DFT results

AlZn6AuBa2 [C2/m, No. 12] was studied in DFT-r2SCAN, where its number of electrons in occupied 5p states per Ba atom equals 6.0, its Ba 5p-band center vs. EF (occupied states) equals -14.07 eV, its number of electrons in occupied 5d states per Au atom equals 9.8, its Au 5d-band center vs. EF (occupied states) equals -4.97 eV, its number of electrons in occupied 3d states per Zn atom equals 10 and its Zn 3d-band center vs. EF (occupied states) equals -7.54 eV.
Within DFT-r2SCAN, NiCrY2Si2C [Cm, No. 8] is found to have a number of electrons in occupied 4d states per Y atom of 2.1, a number of electrons in occupied 3d states per Cr atom of 5.2, a Cr 3d-band center vs. EF (occupied states) of -2.36 eV, a number of electrons in occupied 3d states per Ni atom of 8.8, a Ni 3d-band center vs. EF (occupied states) of -2.70 eV and a number of electrons in occupied 3p states per Si atom of 3.1.